Computed values

## monoclinic CrH2P3O10 (P21/c, no. 14)
r2SCAN+U results
stiffness matrix element C44: 30.6 GPa
stiffness matrix element C55: 23.4 GPa
stiffness matrix element C66: 43.0 GPa
stiffness matrix element C15: -11.3 GPa
stiffness matrix element C25: -0.8 GPa
stiffness matrix element C35: -13.7 GPa

## orthorhombic ordered Rb0.5Li0.5AcS2 (Cmcm, no. 63)
r2SCAN+rVV10 results
theoretical direct band gap with SOC: 2.56 eV

## rhombohedral Hf2Ir3Sn2 (R3m, no. 160)
DFT (r2SCAN) results
volume: 18.7 A^3/atom

## monoclinic Ca2Zn3Al (Cm, no. 8)
DFT (r2SCAN) results
Zn 3d electron count per atom (filled states): 10
normalized first moment of the occupied Zn 3d projected density of states about EF: -7.32 eV
Al 3p electron count per atom (filled states): 3.6
normalized first moment of the occupied Al 3p projected density of states about EF: -2.00 eV